Simulation summary

Formula & Space group & System & Method & Remark & Result \\
\hline
Mg2ScAl3O8 & Cm & - & GGA-PBEsol & - & lowest zone-centre optic mode frequency (negative when imaginary) 64.82 cm^-1; average high-frequency dielectric constant 3.693; zero-frequency electronic refractive index (directional average) 1.922 \\
ordered Sn0.75Ge0.25Te & Pm-3m & - & LDA & doubtful: the cell and its end members may not have kept one structure & mixing enthalpy with respect to Fm-3m SnTe and Fm-3m GeTe 19.81 meV atom⁻¹ \\
Pt2CuGa & Cmmm & - & r²SCAN & - & bulk modulus B_0 211 GPa \\
MnFeGa2 & P4/mmm & - & PBEsol+DMFT & - & largest screened d-shell local moment in the paramagnetic phase 2.568 Bohr magnetons; largest unscreened (instantaneous) d-shell local moment 2.967 Bohr magnetons \\
CdPbBi2 & I-42d & - & r²SCAN & - & mass density 7.686 g/cm3; mean nearest-neighbour distance 2.931 Å; cell length a 6.825 Å; cell length c 13.68 Å; mean separation ⟨d⟩ between lead and its 4 closest neighbors 3.014 Å \\
TaIrRhZn & I-4m2 & - & r²SCAN & - & lowest zone-centre optic mode frequency (negative when imaginary) 134.0 cm^-1 \\
Mg3Cu2Sn & P4/mmm & - & PET-OMAD-S (machine-learned potential) & - & bulk modulus B_0 58 GPa \\
SiP & I4mm & on the lattice of GeP & r²SCAN & - & phonon resistivity ρ_ph perpendicular to c at T = 300 K 7.682 uOhm cm; phonon contribution to the c-axis resistivity at 300 K 45.16 uOhm cm; λ_ep 0.528; electron mean free path at 300 K 12.09 nm \\
Sr3CaSn2O8 & Pm & - & HSE06 & - & Hill shear modulus 58.63 GPa; Young's modulus E in the Hill approximation 151.0 GPa; highest Γ-point phonon frequency of the simulation cell 615.8 cm^-1; mixing enthalpy with respect to Pbam Ca2SnO4 and Pbam Sr2SnO4 6.314 meV atom⁻¹; VRH Poisson's ratio 0.287; longitudinal wave speed c_L in a polycrystal 5.958 km/s \\
K2CoF2Br2 & C2/m & - & HSE06 & without LO-TO splitting & highest Γ-point phonon frequency 466 cm^-1 \\
MoNiCu & I4mm & - & GGA-PBEsol & - & lowest zone-centre optic mode frequency (negative when imaginary) 165.1 cm^-1 \\
ordered Sc0.25Al0.75N & Amm2 & P = 4 GPa & HSE06 & - & calculated direct band gap 4.429 eV \\
ordered W0.8Mo0.2C & P-6m2 & - & GGA-PBEsol & - & stiffness matrix element C33 969.4 GPa; stiffness matrix element C44 311.4 GPa; VRH Poisson's ratio 0.210; longitudinal wave speed c_L in a polycrystal 7.390 km/s; speed of sound (shear waves, polycrystal) 4.480 km/s; Debye temperature from elastic constants 678.3 K \\
TiPdP & P-62m & - & PET-OMat-S (machine-learned potential) & without LO-TO splitting & highest Γ-point phonon frequency 355 cm^-1 \\
Ti4PdInC2 & P-6m2 & on the lattice of Ti4CuInC2 & r²SCAN & - & phonon resistivity ρ_ph perpendicular to c at T = 300 K 45.53 uOhm cm; phonon contribution to the c-axis resistivity at 300 K 159.6 uOhm cm; λ_ep 0.996; electron mean free path at 300 K 3.598 nm \\
PbZnSSe & P63mc & P = 2 GPa & r2SCAN+rVV10 & without LO-TO splitting & highest Γ-point phonon frequency 273 cm^-1 \\
InAl2GaBAs5 & Cm & (001)-plane biaxial strain: +3% & r²SCAN & - & E(ε) − E(0) 15.77 meV atom⁻¹; mean in-plane stress (negative in compression) 3.724 GPa \\
VSe4 & P4/mcc & using the NbSe4 cell parameters & GGA-PBEsol & - & electronic DOS in a window of about ±0.2 eV centered on the Fermi energy 0.339 states/eV per atom \\
Ca4Ru3IrGa2Si2 & Fmm2 & - & PET-MAD-S 1.6 (machine-learned potential) & - & speed of sound (shear waves, polycrystal) 2.538 km/s; Debye temperature from elastic constants 302.2 K \\
TaRuCoMg & F-43m & - & GGA-PBEsol & - & stiffness matrix element C44 104.6 GPa; unscreened plasma energy averaged over polarisation directions 2.040 eV; orientationally averaged ρλ figure of merit 48.22 10⁻¹⁶ Ω m²; VRH Poisson's ratio 0.281; longitudinal wave speed c_L in a polycrystal 5.634 km/s; speed of sound (shear waves, polycrystal) 3.108 km/s \\
Sc2Se2O6ClF & Pm & - & GGA-PBEsol & - & cell volume per atom 16.6 Å3/atom \\
In2Ga3P2As3 & Imm2 & +2% biaxial strain in the (001) plane & PET-MAD-S 1.6 (machine-learned potential) & - & cell volume per atom 24.4 Å3/atom \\
BaZn5 & P6/mmm & - & GGA-PBEsol & - & room-temperature resistivity 27.0 uOhm cm \\
SnTi2S6 & C2/m & on the lattice of SnTi2Se6 & HSE06 & - & calculated electronic band gap 1.44 eV \\
Hf3SSeTe4 & P3m1 & - & BEEF-vdW & - & calculated electronic band gap 0.00 eV \\
Pt2P3N & P21 & - & GGA-PBEsol & - & Hill shear modulus 107.8 GPa; Young's modulus E in the Hill approximation 273.6 GPa; highest Γ-point phonon frequency of the simulation cell 686.5 cm^-1; mixing enthalpy with respect to Pa-3 PtN2 and Pa-3 PtP2 85.42 meV atom⁻¹; VRH Poisson's ratio 0.270; longitudinal wave speed c_L in a polycrystal 5.882 km/s \\
ordered FeTaTe2.5Se0.5 & Pm & - & HSE06+D3(BJ) & - & electronic DOS in a window of about ±0.4 eV centered on the Fermi energy 0.160 states/eV per atom; spin polarization P close to the Fermi level -4.36 %; maximum local spin moment 3.125 Bohr magnetons; mixing enthalpy with respect to P21/m FeTaTe3 and P21/m FeTaSe3 1.123 meV atom⁻¹ \\
AlNbO4 & F-43m & - & GGA-PBEsol & - & calculated direct band gap 5.196 eV \\
Rb2MgH4 & I4/mmm & - & GW (G₀W₀@r2SCAN) & - & calculated electronic band gap 5.71 eV \\
MgHg2Te3 & Cmc21 & - & GGA-PBEsol & - & cell volume per atom 34.1 Å3/atom \\
ordered W1.5Mo0.5AlC & P3m1 & using the Nb3MoAl2C2 cell parameters & TM & - & calculated electronic band gap 0.00 eV \\
SrTiNb2O8 & C2/m & - & HSE06 & - & formation energy per atom -2.92 eV atom⁻¹ \\